Simulation summary

In1 Ni4 Y1 [F4̄3m, cubic]; r²SCAN; ΔE_f -0.36 eV per atom
Cs1 F3 Sc1 [R3̄m, rhombohedral]; r2SCAN+rVV10; ΔE_f -3.40 eV per atom